Computed values

| Compound | Symmetry | Method | Remark | Mixing energy relative to Hf<sub>2</sub>ZrTi<sub>2</sub>N<sub>5</sub> and Mo<sub>2</sub>ZrTi<sub>2</sub>N<sub>5</sub> in the C2/m structure [meV atom⁻¹] |
|---|---|---|---|---|
| Hf1 Mo1 N5 Ti2 Zr1 | Cm | RPBE | doubtful: it includes the strain energy of another functional's geometry | -6.610 |